LAK on r²SCAN geometries run on amorphous InGaZnO_x (In/Ga/Zn molar ratio 2/3/1), O atom (bonded to 1 In and 2 Ga; 2.75 Å from the defect) at interstitial H (charge -1; as a hydroxyl; nearest metals Ga at 2.5 Å, Ga at 2.6 Å, Ga at 2.6 Å, In at 2.9 Å and In at 2.9 Å) (remark: such values missed their lab check; a learned potential made the glass; it may ionize in a larger cell; metals trap two of the electrons, and in HSE06 such forms are almost never as stable as charge +1) finished: C_Q(¹⁷O) = 4.74 MHz
r²SCAN run on silicon-I, sodium in an interstitial position adjacent to substitutional platinum, spin-polarized, total moment 0 μB at charge state +1 and 1 μB at charge state 0 (remark: the spin is unsure; the carrier changes its orbital on the way; from an extrapolated curve; such barriers missed their lab check, and real ones can be far lower) finished: height of the crossing point above the initial-state minimum in the configuration coordinate diagram, electron capture at q = +1 = 0.31 eV
r²SCAN+rVV10//rev-vdW-DF2 run on an adlayer of atomic N on Si-terminated CoSi2(111), 1.12 nm² cell (remark: not checked against measurements; the surface itself rearranges; may be too high, as it was run without spin; may be far too high, as forms that rebuild the surface were set aside) finished: average formation energy per adsorbate with respect to N2 gas, 13.5 adsorbates/nm² = -0.40 eV
r²SCAN run on diffusion of the Ti vacancy along the coincidence interface of C54 TiSi2(001) with bcc Ta(110), matched at 6:15 surface cells, rotated by 10.7°, Ta strained by 1.6% and 0.2%, with a the shortest axis and c the longest (remark: this method missed its lab check; an idealized interface) finished: energy change on moving the defect from bulk TiSi2 to the boundary (negative if energetically favourable) = -2.38 eV